crystal & case & method & remark & log10 of the rate constant of crossing the barrier in s⁻¹ (from the adsorbed state, 100 °C) & log10 of the rate constant of crossing the barrier in s⁻¹ (from the adsorbed state, 200 °C) & log10 of the rate constant of crossing the barrier in s⁻¹ (from the adsorbed state, 300 °C) & log10 of the rate constant of crossing the barrier in s⁻¹ (from the adsorbed state, 400 °C) \\
\hline
α-cristobalite SiO2(101) with 4.9 single silanols per nm² & reaction O-Zr(NEtMe)3* + N2H4 → O-Zr(NEtMe)2(NHNH2)* + HNEtMe (co-reactant's ligand exchange; following O-H* + Zr(NEtMe)4 → O-Zr(NEtMe)3* + HNEtMe; the grafted Zr is bonded to one O and one OH of the surface), 1.63 nm² cell & transition-state theory on r2SCAN+rVV10 & this method missed its lab check on barriers; a barrierless path may exist; a higher saddle may lie on the way; a lower path may exist & 4.0 & 5.7 & 6.9 & 7.7 \\